First-principles data

1. Rh4Pd2Pt (space group R3m), (0001) surface: r²SCAN (remark: on the Pt side of (0001), nearest to Pt) r2SCAN E_act for surface dissociation of H2 (gas-phase initial state) 0.06 eV
2. aluminum telluride (AlTe) (space group #166): HSE06+D3 magnetic moment 0.00 μB per atom
3. Ho3Ga8 intermetallic (space group #71), (114) surface: r²SCAN (remark: on (114), next to Ho) r2SCAN E_act for surface dissociation of H2 (gas-phase initial state) 0.25 eV, kinetic barrier to dissociation of surface-bound H2 with the r2SCAN meta-GGA 0.49 eV, ETS for H2 dissociation in r2SCAN 0.25 eV
4. vanadium cobalt boride (VCo2B4) (space group #71), (101) surface, no spin: r²SCAN work function 4.99 eV
5. In2Ge2O7 (space group #227): r²SCAN E_f -1.84 eV/atom
6. Ca2Pt intermetallic (space group #62), (011) surface: r²SCAN E_surf 0.73 J m-2
7. palladium titanium chloride (PdTiCl6) (space group #24): r²SCAN V/N 34.6 Å³ per atom
8. NiCuZnGa intermetallic (space group #216): r²SCAN shear elastic modulus 45 GPa, E 123 GPa
9. YMo15C8 (space group P1): r²SCAN V/N 12.8 Å³ per atom
10. niobium oxide (Nb9O) (space group #229): r²SCAN shear elastic modulus 48 GPa, E 134 GPa
11. CuSeO4 (space group #62): r²SCAN+U+rVV10 compression modulus 70 GPa
12. magnesium gallium aluminum oxide (MgGaAlO4) (space group #91): HSE calculated energy gap 5.60 eV